InS (indium(II) sulfide) (space group Fmm2, no. 42)
functional: r²SCAN+D3(BJ)
lowest optical phonon at the zone centre (negative if imaginary): 42.61 cm⁻¹

GaBAs₂ (space group R3m, no. 160), 5 GPa
functional: PBEsol
lowest optical phonon at the zone centre (negative if imaginary): 76.00 cm⁻¹

PbO (plumbous oxide) (space group Pnma, no. 62), 2 GPa
functional: r²SCAN+rVV10
lowest optical phonon at the zone centre (negative if imaginary): 19.49 cm⁻¹

MgSnO₃ (magnesium metastannate) (space group R32, no. 155)
functional: r²SCAN
lowest optical phonon at the zone centre (negative if imaginary): 202.2 cm⁻¹
mean lattice thermal conductivity at 300 K: 13.03 W/(m K)
lattice thermal conductivity across the c axis at 300 K: 12.53 W/(m K)
lattice thermal conductivity along the c axis at 300 K: 14.03 W/(m K)
mean lattice thermal conductivity at 300 K with a single isotope of each element: 13.34 W/(m K)
lab value: MgSnO3 (phase not stated): thermal conductivity = 0.0761 W/(cm K) (317.3 K, bulk density 5.18 g/cm3, water absorption 0.26%), thermal conductivity = 8.08 W/(m K) (321.7 K, bulk density 5.18 g/cm3, water absorption 0.26%)